Computed values

r²SCAN+U run on TiOF2 (titanium oxyfluoride) (space group I4122, No. 98), element: K finished: average K binding energy at interstitial sites = 2.89 eV atom⁻¹, average open-circuit voltage (OCV) for K insertion = 2.89 V, volume expansion upon K insertion = 2.9 %, inserted K per f.u. = 0.25, energy of the K-filled structure relative to competing phases = 36 meV per atom
r²SCAN+U run on NaWF6 (space group C2/m, No. 12), element: K finished: average K binding energy at interstitial sites = 3.06 eV atom⁻¹, average open-circuit voltage (OCV) for K insertion = 3.06 V, volume expansion upon K insertion = 11.0 %, energy of the K-filled structure relative to competing phases = 11 meV per atom, magnitude of the volume change per added K atom = 14.7 Å^3
r²SCAN+U run on SrTiF6 (strontium hexafluorotitanate) (space group Fm-3m, No. 225), element: K finished: average K binding energy at interstitial sites = 2.23 eV atom⁻¹, average open-circuit voltage (OCV) for K insertion = 2.23 V, volume expansion upon K insertion = 1.5 %, energy of the K-filled structure relative to competing phases = 77 meV per atom, magnitude of the volume change per added K atom = 2.4 Å^3